Relaxed structures from a DFT study of an O vacancy near the interface of HfO2 on GaN(0001)

They can include metastable forms and reference structures, such as a clean host or a free molecule. Learned potentials proposed many of the starting structures, and made any amorphous part.

A periodic cell (Ga150H8Hf72N150O145, charge +2), relaxed in HSE06:
525
Lattice="11.037 11.47 0 -11.92 11.47 0 0.3635 -0.1144 23.3649" pbc="T T T"
N -2.547 2.601 0.053
N 2.548 3.973 0.117
N -0.518 4.723 0.122
N -6.611 6.38 0.124
N 4.884 6.374 0.113
N -1.249 7.874 0.109
N -10.506 10.241 0.098
N 0.976 10.245 0.123
N -5.225 11.885 0.076
N 6.264 11.887 0.094
N -2.972 14.057 0.109
N -6.165 14.837 0.088
N 5.334 14.828 0.057
N 2.117 15.431 0.104
N 1.354 18.473 0.111
N -1.705 19.326 0.098
N 0.56 1.596 0.168
N 1.822 7.017 0.162
N -4.512 8.632 0.195
N 6.979 8.626 0.23
N -7.347 9.332 0.215
N 4.152 9.333 0.227
N 0.11 13.04 0.21
N -0.947 16.166 0.162
N -3.489 5.64 0.27
N -2.17 10.917 0.344
N 9.317 10.92 0.323
N -3.924 17.087 0.285
N -8.269 12.439 0.374
N 3.219 12.434 0.389
Ga 4.356 4.559 0.735
Ga 0.538 8.424 0.721
Ga -2.69 9.073 0.739
Ga 3.924 16.025 0.714
Ga 0.087 19.885 0.698
Ga -3.127 20.549 0.741
Ga -0.769 2.914 0.801
Ga 1.24 5.255 0.813
Ga -1.66 6.102 0.823
Ga -5.66 10.071 0.846
Ga -8.706 10.59 0.775
Ga 2.778 10.587 0.783
Ga -3.458 12.3 0.796
Ga 8.031 12.315 0.781
Ga -4.393 15.243 0.796
Ga 7.1 15.257 0.771
Ga 0.81 16.711 0.807
Ga -2.098 17.551 0.834
Ga -4.865 6.861 0.945
Ga 3.537 7.595 0.914
Ga 5.827 10.08 0.859
Ga -6.545 13.087 0.883
Ga 4.941 13.086 0.888
Ga -9.689 13.663 0.907
Ga 1.792 13.654 0.906
Ga -1.186 14.363 0.864
Ga 3.067 19.053 0.892
Ga -0.356 11.37 1.011
Ga -5.29 18.316 0.962
Ga -0.795 22.862 0.974
N -3.91 3.815 2.744
N 4.436 4.574 2.727
N 0.504 8.391 2.718
N -2.611 9.133 2.733
N 8.022 12.234 2.748
N 3.997 16.039 2.711
N 0.061 19.858 2.698
N -3.046 20.605 2.731
N -0.81 3.005 2.775
N 1.347 5.314 2.769
N -1.708 6.099 2.776
N -4.824 6.857 2.848
N 3.572 7.615 2.831
N -5.666 9.975 2.796
N 5.818 9.975 2.806
N -8.761 10.665 2.76
N 2.72 10.661 2.772
N -3.463 12.229 2.761
N -6.549 13.009 2.811
N 4.933 13.011 2.814
N -9.658 13.727 2.837
N 1.819 13.724 2.84
N -1.249 14.467 2.816
N -4.353 15.279 2.764
N 0.91 16.782 2.764
N -2.148 17.565 2.785
N 3.12 19.086 2.813
N -0.384 11.409 2.904
N -5.262 18.32 2.861
N -0.823 22.887 2.87
Ga -2.582 2.537 3.405
Ga 2.689 4.059 3.412
Ga -0.405 4.799 3.415
Ga -3.466 5.588 3.425
Ga 4.883 6.33 3.445
Ga 1.787 7.102 3.41
Ga -1.265 7.892 3.387
Ga -4.36 8.665 3.419
Ga 7.123 8.663 3.419
Ga -7.433 9.414 3.403
Ga 4.051 9.416 3.416
Ga 0.974 10.136 3.442
Ga -2.181 10.91 3.425
Ga 9.304 10.916 3.409
Ga -5.217 11.741 3.438
Ga 6.269 11.744 3.433
Ga -8.318 12.447 3.414
Ga 3.162 12.446 3.415
Ga -3.028 14 3.424
Ga -6.131 14.802 3.406
Ga 5.353 14.806 3.396
Ga 2.252 15.524 3.406
Ga -0.839 16.269 3.425
Ga -3.904 17.052 3.44
Ga 4.437 17.801 3.423
Ga 1.343 18.571 3.402
Ga -1.704 19.36 3.384
Ga 0.528 21.608 3.42
Ga 0.493 1.75 3.458
Ga 0.06 13.211 3.482
N 0.498 1.766 5.399
N -2.577 2.532 5.37
N 2.709 4.069 5.371
N -0.388 4.821 5.378
N -3.465 5.597 5.377
N 4.913 6.354 5.389
N 1.812 7.114 5.371
N -1.264 7.89 5.358
N 7.132 8.649 5.373
N -4.347 8.654 5.375
N -7.43 9.408 5.361
N 4.048 9.406 5.37
N 0.953 10.161 5.395
N -2.154 10.932 5.38
N 9.328 10.931 5.363
N -5.215 11.715 5.381
N 6.265 11.712 5.373
N -8.312 12.465 5.365
N 3.163 12.462 5.366
N 0.059 13.233 5.419
N -3.019 14.002 5.386
N -6.111 14.785 5.361
N 5.367 14.785 5.35
N 2.267 15.537 5.366
N -0.827 16.291 5.387
N -3.905 17.065 5.389
N 4.469 17.827 5.37
N 1.371 18.585 5.362
N -1.702 19.358 5.355
N 0.513 21.633 5.374
Ga 2.277 2.272 5.98
Ga -0.819 3.046 6.031
Ga 4.48 4.573 6.005
Ga 1.376 5.334 6.011
Ga -1.699 6.111 6.012
Ga -4.798 6.873 6.002
Ga 6.683 6.872 6.016
Ga 3.582 7.63 6.004
Ga 0.491 8.383 6.023
Ga -2.585 9.156 6.029
Ga 8.894 9.155 6.017
Ga -5.668 9.928 6.004
Ga 5.811 9.924 6.002
Ga -8.755 10.679 5.991
Ga 2.725 10.677 6.001
Ga -0.385 11.44 6.012
Ga 11.096 11.442 5.992
Ga -3.454 12.216 6.027
Ga 8.025 12.214 6.011
Ga -6.542 12.989 5.983
Ga 4.935 12.986 5.969
Ga 1.838 13.741 5.99
Ga -1.259 14.514 6.044
Ga -4.341 15.279 6.008
Ga 7.137 15.28 5.994
Ga 4.037 16.046 5.989
Ga 0.939 16.805 6.008
Ga -2.139 17.58 6.018
Ga 3.142 19.102 5.993
Ga 0.054 19.857 6.012
N 2.287 2.278 7.926
N -8.751 10.689 7.94
N 2.727 10.683 7.949
N 11.105 11.463 7.948
N -6.518 12.983 7.929
N 4.953 12.974 7.91
N 1.847 13.749 7.938
N 7.153 15.279 7.948
N 4.058 16.05 7.934
N -0.803 3.057 8.007
N 4.503 4.575 7.952
N 1.385 5.34 7.981
N -1.697 6.116 7.979
N -4.793 6.882 7.966
N 6.686 6.88 7.98
N 3.584 7.633 7.967
N 0.488 8.388 7.982
N -2.576 9.173 7.99
N 8.9 9.168 7.975
N -5.664 9.93 7.957
N 5.811 9.919 7.951
N -0.378 11.465 7.97
N -3.439 12.217 7.981
N 8.034 12.205 7.965
N -1.24 14.527 8.02
N -4.318 15.282 7.961
N 0.949 16.815 7.976
N -2.138 17.585 7.986
N 3.146 19.108 7.958
N 0.056 19.865 7.971
Ga 2.734 4.055 8.541
Ga -8.29 12.484 8.528
Ga 3.19 12.477 8.534
Ga 5.377 14.752 8.531
Ga 2.297 15.53 8.541
Ga 0.539 1.762 8.588
Ga -0.382 4.857 8.637
Ga -3.467 5.603 8.583
Ga 4.912 6.366 8.596
Ga 1.823 7.13 8.605
Ga -4.342 8.67 8.621
Ga 7.136 8.672 8.628
Ga -7.424 9.422 8.581
Ga 4.054 9.416 8.594
Ga 0.951 10.187 8.56
Ga 9.362 10.939 8.629
Ga -5.206 11.704 8.595
Ga 6.259 11.694 8.579
Ga 0.1 13.234 8.605
Ga -3.016 13.995 8.61
Ga 8.457 13.984 8.581
Ga -6.084 14.761 8.56
Ga -0.814 16.328 8.633
Ga -3.91 17.072 8.601
Ga 4.473 17.836 8.582
Ga 1.387 18.603 8.598
Ga -1.712 19.371 8.633
Ga 0.511 21.664 8.555
Ga -1.279 7.894 8.655
Ga -2.123 10.948 8.654
N 2.773 4.048 10.481
N -3.485 5.597 10.539
N -7.429 9.436 10.543
N 0.955 10.2 10.494
N 6.276 11.678 10.526
N -8.258 12.499 10.454
N 3.223 12.487 10.46
N 5.39 14.735 10.462
N -6.05 14.754 10.501
N 2.338 15.529 10.481
N 0.517 21.683 10.494
N 0.579 1.781 10.567
N 4.888 6.369 10.566
N 1.804 7.128 10.59
N -1.289 7.901 10.625
N -4.349 8.685 10.575
N 7.132 8.692 10.583
N 4.047 9.423 10.553
N -2.098 10.97 10.628
N 9.395 10.95 10.595
N -5.178 11.7 10.55
N 0.143 13.255 10.592
N -3.002 13.99 10.587
N 8.461 13.965 10.557
N -0.796 16.351 10.645
N -3.925 17.074 10.564
N 4.451 17.842 10.552
N 1.373 18.605 10.588
N -1.71 19.383 10.593
N -0.373 4.871 10.654
Ga 2.382 2.279 11.117
Ga -0.797 3.041 11.068
Ga 4.536 4.54 11.099
Ga 1.47 5.292 11.117
Ga -4.797 6.903 11.124
Ga 6.673 6.917 11.14
Ga 0.479 8.46 11.127
Ga -8.751 10.739 11.065
Ga 2.723 10.727 11.075
Ga -6.503 12.981 11.142
Ga 1.961 13.755 11.116
Ga -1.223 14.529 11.102
Ga 7.121 15.266 11.058
Ga 4.104 16.014 11.099
Ga 1.042 16.769 11.123
Ga 0.048 19.939 11.118
Ga 3.569 7.668 11.19
Ga -5.68 9.957 11.221
Ga -0.318 11.452 11.228
Ga 11.155 11.462 11.233
Ga 8.016 12.15 11.157
Ga -3.449 12.202 11.233
Ga 4.977 12.968 11.156
Ga -4.32 15.278 11.153
Ga 3.14 19.144 11.169
Ga -1.771 6.137 11.315
Ga -2.599 9.188 11.338
Ga 8.893 9.18 11.331
Ga 5.788 9.949 11.259
Ga -2.187 17.625 11.252
O -0.875 2.796 12.922
O 2.049 5.276 12.937
H -2.689 9.327 12.898
H 8.858 9.272 12.89
O -8.929 11.04 12.859
O 2.549 11.021 12.864
O -6.534 12.779 12.941
O 7.096 15.173 12.938
O -7.131 15.682 12.933
O 4.382 15.731 12.936
O 2.525 2.393 13.024
O -5.051 6.897 12.972
O 6.394 6.933 12.987
O 0.639 8.629 13.004
O 4.991 12.743 12.961
O 2.144 13.888 13.007
O -1.254 14.364 12.96
O 1.613 16.755 12.958
O -2.58 17.785 13.045
O 0.23 20.105 13.001
O -2.206 6.249 13.103
O 3.381 7.882 13.078
O -5.762 9.939 13.097
O 5.681 9.924 13.133
O -0.047 11.515 13.092
O -11.539 11.557 13.102
O 7.897 12.081 13.085
O -4.229 15.26 13.076
O 2.97 19.36 13.065
O -3.566 12.247 13.192
Hf 1.529 7.048 13.901
Hf 0.304 13.347 13.915
Hf 8.384 13.94 13.903
Hf 1.13 18.534 13.889
Hf 0.691 1.927 13.974
Hf -5.564 16.601 14.035
Hf -5.03 5.115 14.082
Hf -6.307 8.042 14.143
Hf -7.978 12.353 14.134
Hf -2.933 14.036 14.133
Hf 5.115 8.068 14.193
Hf 3.539 12.271 14.154
Hf 3.298 4.345 14.308
Hf -10.191 10.239 14.319
Hf 1.269 10.195 14.341
Hf 2.915 15.792 14.3
Hf -4.56 11.006 14.523
O 4.662 6.054 14.604
Hf 6.9 11.071 14.589
O 4.264 17.542 14.617
O -0.025 5.974 14.704
O -0.459 17.556 14.784
O -4.616 8.971 14.945
Hf -2.491 17.705 14.931
Hf -2.018 6.16 15.031
O 6.795 8.997 15.041
O -2.434 4.078 15.083
O 1.534 12.286 15.129
O 1.514 3.416 15.181
O 3.138 10.422 15.154
O -8.327 10.538 15.178
O -10.065 12.274 15.155
O -1.329 13.127 15.208
O 1.062 14.857 15.155
O -1.003 1.775 15.347
O 2.407 5.901 15.431
O 3.588 14.005 15.416
O -2.41 15.672 15.436
O 1.456 8.286 15.486
O -6.204 11.92 15.46
O 7.329 13.178 15.507
O -7.95 14.007 15.48
O 1.981 17.37 15.478
O -4.465 17.666 15.484
O 1.105 19.771 15.477
O -4.015 6.288 15.582
O 5.172 11.825 15.563
O -5.852 15.549 15.742
O -0.615 21.59 15.716
O -0.111 10.212 15.817
O -2.954 10.732 15.838
O -3.978 13.472 15.795
O 5.615 15.569 15.766
O 8.526 10.716 15.892
O 4.286 8.364 16.139
O -7.113 8.464 16.076
O -2.273 19.378 16.173
O -1.775 7.925 16.264
Hf 0.28 16.34 16.277
Hf 0.709 4.935 16.353
Hf -1.259 11.666 16.627
Hf -3.655 8.825 16.669
Hf 7.85 8.904 16.713
Hf 10.313 11.62 16.668
Hf -6.015 13.709 16.694
Hf 5.606 13.696 16.686
Hf -2.068 3.108 16.923
O -1.417 5.192 16.919
Hf 4.197 10.367 16.883
Hf -7.196 10.533 16.854
Hf 2.694 18.666 16.918
Hf 2.961 7.12 17.009
Hf 2.134 13.631 16.968
Hf -0.451 20.031 17.048
Hf 2.432 2.236 17.058
O -5.2 10.149 17.135
Hf 0.006 8.622 17.195
O 6.202 10.082 17.231
O 4.666 5.868 17.299
Hf -2.841 14.652 17.283
O 4.191 17.278 17.266
O 0.036 3.379 17.438
O 2.42 4.395 17.422
Hf -4.803 5.44 17.415
O 1.889 15.726 17.39
Hf -5.25 16.858 17.355
O 0.716 6.604 17.511
O 0.353 12.837 17.462
O -0.149 17.942 17.54
O 0.862 1.038 17.604
O 7.122 14.925 17.587
O -8.422 12.018 17.672
O 3.09 11.965 17.701
O -0.788 15.335 17.659
O -4.728 14.824 17.84
O -4.637 7.498 17.886
O 2.058 8.905 17.873
O -3.06 16.719 17.918
O 1.469 20.215 17.882
O 7.165 7.339 17.955
O 9.369 12.847 18.046
O 4.002 14.315 18.045
O -2.115 12.913 18.072
O -7.524 14.328 18.111
O -1.335 21.533 18.15
O -0.881 10.246 18.174
O -5.988 12.24 18.24
O 5.642 12.388 18.334
O -3.319 9.546 18.688
O 8.146 9.625 18.726
Hf 3.857 4.782 18.819
O -3.06 5.88 18.81
O -7.118 9.73 18.756
Hf 3.331 16.201 18.786
Hf -1.097 5.752 18.876
O 4.388 9.866 18.901
Hf -1.405 16.989 18.984
O 2.626 18.187 18.984
O 3.071 6.736 19.072
O -0.94 7.751 19.13
Hf 0.053 2.231 19.172
Hf -5.159 10.53 19.174
Hf 6.334 10.619 19.224
Hf -0.368 13.729 19.176
O 5.39 16.35 19.237
O 2.134 2.625 19.306
O 1.802 14.081 19.334
O -6.017 16.463 19.293
O -1.953 18.939 19.288
O -1.34 3.777 19.52
Hf -7.68 12.665 19.597
Hf 3.846 12.686 19.596
Hf -3.679 7.612 19.739
Hf -8.69 8.893 19.678
Hf 2.832 8.922 19.74
O -1.925 15.04 19.7
Hf -4.043 19.179 19.809
Hf -1.867 10.484 19.928
Hf 9.633 10.519 19.944
O -0.084 0.561 20.325
O -9.144 10.699 20.325
O -0.537 12.058 20.276
O 2.258 10.684 20.38
O -3.627 11.629 20.392
O -5.147 8.909 20.451
O 6.413 8.947 20.496
O 7.89 11.686 20.455
O 0.949 16.5 20.519
O -6.39 13.991 20.647
O 1.401 5.086 20.742
O -6.269 11.544 20.692
O 5.079 14.018 20.665
O 5.232 11.591 20.761
O 0.778 19.253 20.752
O 1.339 7.883 20.896
O 3.916 4.689 20.968
O -1.39 5.919 21.044
O -2.483 8.726 20.972
O 3.44 16.194 20.95
O -7.586 7.892 21.133
O 3.994 7.9 21.141
Hf 5.695 15.902 21.144
O -1.805 17.238 21.102
O -2.929 20.357 21.104
O 0.166 2.853 21.25
O -4.642 6.469 21.192
O 7.493 14.925 21.233
Hf -5.785 15.881 21.178
O -4.95 17.942 21.2
O -0.724 21.3 21.158
Hf -0.659 7.874 21.322
O -0.391 9.906 21.273
O -8.987 12.936 21.344
O -0.194 14.314 21.292
O -4.028 14.848 21.302
Hf -1.186 19.31 21.324
O 2.511 12.92 21.381
Hf 1.743 14.782 21.422
Hf 2.102 17.88 21.385
Hf 2.115 3.329 21.468
Hf 2.625 6.434 21.464
Hf -4.884 12.797 21.483
Hf 6.62 12.848 21.524
Hf -1.489 3.937 21.614
Hf -10.474 11.383 21.605
Hf 0.966 11.426 21.641
Hf -1.93 15.284 21.733
Hf -5.789 8.015 22.103
Hf 5.745 8.013 22.126
H -3.225 5.758 22.645
H -1.688 10.792 22.702
H 9.757 10.797 22.677
H -7.958 12.429 22.723
H 3.533 12.415 22.737
H -3.663 17.201 22.659
